Calculations on phosphorus replacing nitrogen complexed with phosphorus replacing nitrogen in wurtzite GaN in No. 186 (charge 0, Cs symmetry, local vibrational mode: the highest of 4, mainly a stretch of Ga-P, in a phonon gap) with r2SCAN meta-GGA (remark: its lab check passed, but had no case like this) yield a vibrational frequency in the harmonic approximation of 496 cm-1.
Calculations on a substitutional antimony dopant complexed with a substitutional platinum dopant in diamond cubic Si in No. 227 (ground-state configuration in each charge state) with HSE06 hybrid DFT (remark: the spin is unsure) yield an E(+1/0) - E_VBM of 0.58 eV, a pressure coefficient of the (+1/0) transition level relative to the valence band maximum of 3 meV/GPa and a pressure dependence of the (+1/0) level depth below EC, d(EC − ET)/dP of -21 meV/GPa.
Calculations on C on O's site next to Y on Zr's site in HfZrO4 in Pc (polar orthorhombic phase, Hf and Zr in alternate (001) planes, charge +1, on the O site with 2 Zr at 2.04 to 2.16 Å and 1 Hf at 2.13 Å, atom: Y with 7 O at 2.20 to 2.84 Å and 1 C at 2.60 Å, part of the defect) with HSE06 ΔSCF on r2SCAN geometries (remark: such values missed their lab check, which had only other elements) yield a ΔEB(Y 3d) relative to Y_Hf (q = -1) of 0.84 eV.
With r2SCAN+rVV10//rev-vdW-DF2, we obtain for the dissociation of adsorbed CH3CH2OH into CH3CH2O* and H* on Ru(0001) bearing 1.3 2,3-dimethyl-1,3-butadiene per nm² (1.59 nm² cell, dmbd: 2,3-dimethylbutadiene) (remark: the same calculation in rev-vdW-DF2 missed its lab check on clean surfaces' barriers; the clean surface's cell may differ in width) a ΔEa,app (covered − clean), with gas-phase reference states of 0.07 eV.
Calculations on a C atom (in C8H25HfN4; bonded to 3 H and N; one of 8 alike) of reacted Hf(NMe2)4 (turned into C8H25HfN4 (with H from the slab, on O)) on hydroxylated wurtzite-phase ZnO(10-10) carrying 3.0 terminal and 3.0 bridging OH with 3.0 co-adsorbed H2O per nm² (adsorbate coverage of 0.75 per nm²) with r2SCAN ΔSCF on r2SCAN+rVV10 geometries (remark: its lab check passed, but had no case like this; other products may be lower) yield a C 1s core ionization energy (relative to the vacuum level of the surface with no adsorbate, calibrated using one experimental peak) of 290.34 eV.
With harmonic transition-state theory on RPBE//rev-vdW-DF2, we obtain for the reaction WCl6* → WCl5* + Cl* on Si-terminated tetragonal WSi2(112) precovered with 6.4 Cl per nm² (1.24 nm² cell) (remark: the layer has a lower arrangement that the search missed; the barrier may be too high, as the path starts above the reactants' lowest state; the surface itself rearranges; the layer rearranges into a higher form than its reference, and a lower one may exist; may include a further rebuilding of the surface; any barrier to entering the layer is left out; may be too fast, as any rise to the separated fragments isn't counted) a base-10 logarithm of the reaction probability per incident gas molecule at 300 °C, if not blocked by the layer of -16.6.
Calculations on an O vacancy near the interface of SiO2 on Si3N4 (model 2) (within a-SiO2, 3.2 Å beyond interface 1, first shell of 2 Si) with HSE06 hybrid DFT (remark: one site in one model; this method missed its lab check; includes rebonding) yield a ΔQ (+2/0) of 11.3 amu^½ Å.
With HSE06 hybrid DFT, we obtain for Pt substituting for Se in free-standing monolayer InSe a charge state with the lowest formation energy at midgap EF of 0.00 e and an exclusively stable charge state of 0.00 e.
With r2SCAN meta-GGA, we obtain for an O atom (bonded to 2 Ga and 1 Zn; 3.10 Å from the defect) at an O vacancy (charge 0; the missing O was bonded to 1 In, 1 Ga and 1 Zn; nearest metals Ga at 1.5 Å, In at 1.6 Å, Zn at 2.2 Å, Ga at 3.3 Å and Ga at 3.6 Å) in amorphous In-Ga-Zn oxide (In:Ga:Zn = 1:4:1) (remark: not checked against measurements; a learned potential made the glass; with the core hole its sign may differ) an O 1s XPS binding energy shift (initial-state approximation) referenced to the mean of all O sites in the defect-free film of -0.04 eV and an O 1s BE shift (initial state only, same atom, defective minus pristine) of 0.26 eV.
Calculations on a single Co adatom on Ir(1 ML, pseudomorphic)/Rh(111) with r2SCAN+rVV10 (remark: not checked against measurements; the program warned about an electronic state; the slab's magnetism may be an artefact; the added element's arrangement is assumed) yield a lowest-barrier direction's hop activation energy of 0.190 eV.
Calculations on the band of the symmetric C-H stretch of CH3 bonded to Al (3 modes per cell) at the reacting site after the step O-SiMe3* + [AlMe2(OiPr)]2 → O-Al2Me3(OiPr)2* + SiMe4 (earlier: SiMe3(NMe2) binds at O-H and loses NMe2 as HNMe2) on alpha-cristobalite SiO2 (101) surface carrying 4.9 × 10¹⁴ single silanols/cm² (simulation cell of 1.6 nm²) with r2SCAN+rVV10 (remark: such values missed their lab check in r2SCAN+rVV10; the product may have lower forms) yield an intensity-weighted centroid of the harmonic frequencies of 2985 cm-1, a ν_anh (Morse estimate) of 2856 cm-1 and a harmonic frequency of the deuterated isotopologue (D replacing H) of 2144 cm-1.
With ωB97M-V//ωB97X-D3(BJ), we obtain for the gas-phase ligand exchange AlH(CH3)2 + SnCl4 → AlH(CH3)Cl + Sn(CH3)Cl3 an Eckart tunnelling factor κ at 100 °C for the highest TS of 1, an Eckart tunnelling factor κ at 200 °C for the highest TS of 1, an Eckart tunnelling factor κ at 300 °C for the highest TS of 1 and an Eckart tunnelling factor κ at 400 °C for the highest TS of 1.
Calculations on V_O near the a-HfO2/a-In2O3 interface (layer: amorphous In2O3, distance from interface 1: 0.6 Å, bonded atoms: 1 Hf + 2 In) with r2SCAN meta-GGA (remark: one site in one model; one charge is only metastable; the glass itself may hold the carrier; a lower state of another sort isn't counted; a lower structure may be missing; the same calculation in HSE06 missed its lab check) yield a defect level (+2/+1) above EV of a-In2O3 of 1.90 eV and a defect level (+2/0) above EV of a-In2O3 of 1.54 eV.
Calculations on an O atom (bonded to 3 In and 1 Zn; 3.24 Å from the defect) at an O vacancy holding one H (charge +1; as H on metal; the missing O was bonded to 4 In; nearest metals In at 2.1 Å, In at 2.2 Å, In at 2.4 Å, In at 2.8 Å and Zn at 3.7 Å) in amorphous indium-zinc oxide (2:1 In:Zn) with r2SCAN meta-GGA (remark: such values missed their lab check; a learned potential made the glass; the structure isn't a minimum in HSE06) yield a ¹⁷O quadrupole coupling constant (C_Q) of -2.09 MHz and an EFG asymmetry parameter η of 0.87.
With r2SCAN meta-GGA, we obtain for an O atom (bonded to 2 In and 1 Ga; 2.84 Å from the defect) at an O vacancy (charge +2; the missing O was bonded to 2 In and 1 Ga; nearest metals In at 2.3 Å, Ga at 2.3 Å, In at 2.4 Å, Ga at 3.2 Å and In at 3.4 Å) in amorphous In-Ga oxide (In:Ga = 3:1) (remark: not checked against measurements; a learned potential made the glass; includes a lasting rearrangement of the glass; without the cell's charged background, about 0.2 eV higher per unit of positive charge; with the core hole its sign may differ) an O 1s XPS binding energy shift (initial-state approximation) referenced to the mean of all O sites in the defect-free film of -0.20 eV and an O 1s BE shift (initial state only, same atom, defective minus pristine) of 0.20 eV.
With r2SCAN meta-GGA, we obtain for an O atom (neighbours Ga at 1.77 Å (which has 4 O), Ga at 1.82 Å (4 O); 3.6 Å from the defect) at an O vacancy with one H 2.1 Å away (charge -1; as H on metal; the missing O was bonded to 1 Ga and 2 Zn; the metals nearest to the vacant site are Zn at 1.4 Å, Ga at 1.6 Å, Zn at 2.8 Å, Zn at 3.4 Å and Zn at 3.6 Å) in InGaZnO4 in the amorphous state (remark: not checked against measurements; a learned potential made the glass; metals trap two of the electrons, and in HSE06 such forms are almost never as stable as charge +1; without the cell's charged background, about 0.2 eV higher per unit of positive charge; with the core hole its sign may differ) an O 1s XPS binding energy shift (initial-state approximation) referenced to the mean of all O sites in the defect-free film of -0.49 eV and an O 1s BE shift (initial state only, same atom, defective minus pristine) of -0.74 eV.
Calculations on a Cl atom (bonded to Zr; one of 2 alike) of intact adsorbed ZrCl4 on partially F-terminated AlN(0001) (three F to every four top Al atoms) (adsorbate coverage of 1.00 per nm²) with HSE06 ΔSCF on r2SCAN+rVV10 geometries (remark: not checked against measurements; the slab has an unscreened polarization field; a bond of the surface opens) yield a ΔBE(Cl 2p3/2) vs. Cl bonded to Zr in ZrCl4(g) of -1.13 eV.
Calculations on the intermediate in the aqueous cleavage of the Si-O bond of Si(OH)-O at a corner of the cube Si8O12, whose other corners bear H (a cluster model of SiO2) by HF with H3O⁺ (3 further explicit waters, etchant at 1 mol/L, its parts already together, associative path; at this point: adduct) with ωB97M-V/SMD//B3LYP-D4 yield a WBI of the Si–O bond to the leaving group of 0.67, an IAO charge on the central Si atom of 1.92 e, an IAO partial charge of the leaving oxygen atom of -1.01 e and a Si-F WBO (newly formed bond) of 0.43.
Calculations on the band of the skeletal bend at C bonded to three C and Hf (mixed with the skeletal bend at CH bonded to two C and Hf; the higher in wavenumber of 2 such; 3 modes per cell) at the reacting site after the step N-H* + Hf(MeCp)2Me(OMe) → N-Hf(MeCp)2(OMe)* + CH4 on β-Si3N4(0001) with 6.0 NH2/nm² and 6.0 NH/nm² (simulation cell of 1.5 nm²) with r2SCAN+rVV10 (remark: the product may have lower forms) yield a fraction of the band's vibrational character from the assigned motion of 41 %.
With HSE06 hybrid DFT, we obtain for lithium replacing gallium complexed with iron replacing gallium in monoclinic Ga2O3 (charge +1, spin 3, on the Ga site with 4 O at a mean 1.84 Å and the Ga site with 6 O at a mean 2.00 Å, about C1 symmetry, nucleus: O with 2 Ga at 1.90 to 2.02 Å and 1 Li at 1.95 Å, 4.61 Å from the atom with the most spin) an isotropic part of the ¹⁷O hyperfine tensor of -9.89 MHz, an A_dip(¹⁷O) (A∥ = A_iso + 2A_dip) of -21.1 MHz, an e²qQ/h for ¹⁷O of -12.5 MHz, an EFG asymmetry parameter η of 0.48, an integrated spin magnetization in the atom's Voronoi volume of 0.832 electrons and an atomic s spin population ρs (PAW sphere) of 0.013 electrons.
With LAK on r2SCAN geometries, we obtain for SiGe (F-43m) with Cd on 3.12% of the Ge sites (7.3×10²⁰ cm⁻³) (ordered alloy, periodic array of neutral dopants, at the undoped r2SCAN lattice, no spin-orbit coupling) (remark: not checked against measurements; its carriers are neither clearly free nor bound; the valence band edge is ill-defined) a minority-spin VB edge shift (doped − undoped), lowest split level of -0.471 eV, a minority-spin spectral weight of the lowest VBM sublevel of 35 %, a shift due to doping of the second-lowest minority-spin level arising from the splitting of the valence band maximum (VBM) of 0.447 eV and a spectral weight of the 2nd-lowest sublevel of the split VB edge for minority spin of 63 %.
Calculations on silicon replacing boron complexed with beryllium replacing boron in cubic BAs in No. 216 (charge 0, atom: Be with 4 As at 2.13 Å, part of the defect) with r2SCAN ΔSCF (remark: such values missed their lab check, which had only other elements; one k-point can split like atoms by about 0.3 eV) yield a ΔEB(Be 1s) relative to Be_B (q = -1) of 0.50 eV.
Calculations on a free-standing 1.75 nm thick (100) film of CoSi in P213 (32 atomic layers, both faces Co/Si-terminated and cut 0.87 Å above the next Co/Si layer, with 5.2 O atoms/nm² adsorbed in an ordered layer on the top face, 300 K, current along the more conductive in-plane <100> axis) with PBEsol on rescaled r2SCAN geometries (remark: not checked against measurements; for the clean film: functionals differ widely on its moments) yield a fraction of the adsorbate-free film's ballistic conductance along the same lattice direction of 0.846.
With CCSD(T)//ωB97X-D3(BJ), we obtain for the gas-phase conversion of TiF2I2 to TiF3I via protonolysis by HF with release of HI (remark: the same calculation in ωB97M-V missed its lab check on activation energies; its basis overbinds saddles with such heavy atoms, so the barrier is probably too low) an activation enthalpy at 298 K relative to the separated reactants on the singlet surface of 34.1 kJ mol⁻¹.
Calculations on the P21/c monoclinic phase of HfO2 with Eu dopants at 18.8% of cation sites and charge-neutralizing O vacancies at 4.69% of sites (unstressed, disorder represented by a single Hf26Eu6O61 quasirandom cell) with r2SCAN+rVV10 (remark: not checked against measurements) yield an average ion-clamped dielectric constant ε∞ of 4.44.
Calculations on the aqueous-phase reaction of HF with SiF3-SiH(SiH3)2 (Si cluster model) that breaks the Si-Si bond (3 extra explicit H2O, [etchant] = 1 M, associative pathway) with r2SCAN-D4/SMD//B3LYP-D4 (remark: this method missed its lab check; the change with temperature is unreliable; B3LYP-D4 and ωB97M-V disagree, so the saddle may be misplaced; a lower path may exist) yield a per-bond log10 TST rate (rate in s⁻¹) for 1 M etchant at T = 80 °C of 0.3.
With LAK on r2SCAN geometries, we obtain for an O atom (bonded to 2 In and 2 Zn; to 2 In and 1 Zn without the defect; 2.50 Å from the defect) at interstitial H (charge +1; as a hydroxyl; nearest metals Zn at 2.4 Å, Zn at 2.4 Å, Zn at 2.5 Å, Zn at 2.8 Å and Zn at 2.8 Å) in amorphous In-Zn oxide (In:Zn = 1:5) (remark: such values missed their lab check; a learned potential made the glass) a ¹⁷O quadrupole coupling constant (C_Q) of -2.83 MHz.
Calculations on a Zn atom (in HOZn; bonded to O, and to 2 O of the surface) of the adsorbed product of the step O-ZnEt* + H2O → O-Zn(OH)* + C2H6 (earlier: ZnEt2 binds at O-H and loses Et as C2H6) on hydroxylated cubic bixbyite In2O3(111) (3.4 bridging OH/nm²) (adsorbate coverage of 0.56 per nm²) with PBEsol ΔSCF on r2SCAN+rVV10 geometries (remark: not checked against measurements; the product may have lower forms) yield a Zn 2p3/2 binding-energy shift from the gas-phase ZnEt2 reference (Zn bonded to 2 C) of -1.72 eV.
With PBEsol ΔSCF on HSE06+D3(BJ) geometries, we obtain for a Hf atom (bonded to 6 O at 2.07 to 2.21 Å; 2.1 Å from the defect's centre; 5.3 Å into the amorphous HfO2 from the interface) at an O vacancy (charge 0; 5.1 Å into the amorphous HfO2 from the interface) in a stack of amorphous HfO2 on single-layer MoS2 (remark: atoms' shifts narrowly missed their lab check; one small model of the interface; the frozen core made Hf's shifts 21% too large in test molecules) a Hf 4f BE shift (reference: mean peak position inside the amorphous HfO2, defect absent) of -0.67 eV, a Hf 4f core-level shift in the initial-state approximation, relative to the average for atoms inside the amorphous HfO2 in the absence of the defect of -0.26 eV and a final-state term in ΔEB(Hf 4f), taking the interior mean of the defect-free amorphous HfO2 as zero of -0.41 eV.
With r2SCAN+rVV10, we obtain for GaN with dual cation substitution by Zn (16.7%) and Zr (16.7%) in the layered-hexagonal (h-BN-type) phase, layers held planar (Ga32Zn8Zr8N48 SQS supercell, one configuration, coherent with wurtzite (0001) at -2% biaxial strain) (remark: not checked against measurements) an a of 3.201 Å and a cell parameter c of 5.261 Å.
Calculations on Ge on Te's site in Bi3SbTe6 in R-3m (an ordered alloy, on the 6c site with 3 Bi neighbours at a mean 3.07 Å) with r2SCAN+rVV10 with HSE06 band edges (remark: this method missed its lab check on levels) yield a no-phonon line energy for hole trapping by the defect in charge state +3 of 0.49 eV.
Calculations on gaseous Re(SiCl3)F5 with ωB97X-D3(BJ) yield a dipole moment of 1.19 D.